tetragonal LiYSn2 (space group I4/mmm)
functional: r²SCAN
lowest zone-centre optic mode frequency (negative when imaginary): 82.94 cm^-1

orthorhombic KLi2F3 (space group Immm), biaxially strained by +1.6% in the (010) plane
functional: PBEsol
lowest zone-centre optic mode frequency (negative when imaginary): 116.6 cm^-1

cubic V6CuPd (space group Pm-3)
functional: PBEsol
volume: 13.0 Å³/atom

monoclinic VSnPtSe6 (space group Cm)
functional: HSE06+D3(BJ)
formation energy per atom: -0.56 eV/atom

tetragonal MoPt3Al2 (space group P4/mmm)
functional: BEEF-vdW
bulk modulus B: 204 GPa

Ga5P2AsBi2 (space group C2)
functional: PET-OMat-S (machine-learned potential)
volume: 25.9 Å³/atom

trigonal Zr6C2O (space group P-31m)
functional: optB88-vdW
formation energy per atom: -1.11 eV/atom

trigonal V2TiSiC4 (space group P3m1)
functional: HSE06
density of states within about 0.2 eV of the Fermi energy: 0.267 states/eV per atom

cubic Ba2ScSnO6 (space group Fm-3m)
functional: r²SCAN
cell length a: 8.317 Å
ρ: 6.170 g/cm^3
mean nearest-neighbour distance: 2.241 Å

tetragonal RaAuSeF (space group P4/nmm), biaxially strained by -1.5% in the (110) plane
functional: PBEsol
theoretical direct band gap: 0.187 eV

Ba2ZrSnN4 (space group I-4)
functional: PET-OMAD-S (machine-learned potential)
formation energy per atom: -0.82 eV/atom

HgSiF6 (space group R-3)
functional: r²SCAN
formation energy per atom: -2.73 eV/atom